DFT results

Cs3Ta3O6(BO3)2 (P31m) by HSE → calculated least direct gap 4.62 eV, calculated band gap with spin-orbit coupling 4.38 eV
monoclinic Al1 B1 Cs2 S4 (No. 13) by r²SCAN+rVV10 → volume 28.0 Å³/atom
tetragonal Be2 F4 P2 Sr3 (No. 139), anion: P by r²SCAN → energy of hydrolysis to PH3 -2.46 eV per H₂O
tetragonal Cs1 Cu1 Mg1 Te2 (No. 119) by HSE → calculated band gap 2.78 eV
tetragonal Nb2 Te1 (No. 123) by DFT-LDA → volume 20.6 Å³/atom
monoclinic CaAlSiN3 (calcium aluminum silicon nitride) (No. 9) by HSE → calculated band gap 4.73 eV; vs measured: CaAlSiN3 (Cmc21): optical gap = 5.3 eV (powder, absorption edge, approximate, diffuse reflection)
B2 LaIn by r²SCAN → phonon-limited resistivity at 300 K 45.9 μΩ cm
trigonal As1 Cs2 F3 Zr1 (No. 156) by r²SCAN, of the electrons alone, at long wavelengths → refractive index 2.094, birefringence 0.716
tetragonal Br4 I1 In1 Sn2 (No. 140) by r²SCAN+rVV10 → mean electron effective mass 0.28 m_e
monoclinic Ba8 S16 Si1 Ti3 (No. 6) by r²SCAN with independent particles and HSE06's gap, where absorption reaches 1 per μm → photon energy at which absorption reaches 1 per μm 3.49 eV
KCu2Sb4 (C2/c), no spin by r²SCAN+rVV10 → formation energy -0.09 eV/atom
cubic Li1 Pt2 Sc1 (No. 225), wavelength: 633, thickness: 10 by PBEsol, from the optical spectrum → plasma energy of the free electrons 5.86 eV
K2Na7Lu3Si6O21 (P63/m) by a learned potential, Reuss's bound at 300 K, on a structure that the potential relaxed and DFT didn't → Reuss bulk modulus at 300 K by a learned potential 87.4 GPa
rhombohedral Cl1 O1 Rb3 (No. 167) by HSE → calculated band gap 1.82 eV
cubic Ac2 Ge1 Mg1 O6 (No. 225) by r²SCAN → density 8.79 g/cm³, energy above competing phases -28 meV/atom, cohesive energy 6.09 eV/atom
K10Na9Cl19 (C2/m) by r²SCAN+rVV10 → density 2.10 g/cm³, energy above competing phases 40 meV/atom, cohesive energy 3.35 eV/atom